DFT results

crystal; symmetry; method; shear modulus G [GPa]; modulus of elasticity in tension [GPa]; Poisson's ratio ν; ρ [g/cc]; K [GPa]; universal anisotropy factor A_U
C3H9Li2NO7S; P-1, #2; r2SCAN+rVV10; 11.3; 29.5; 0.31; 1.80; 23.0; 1.9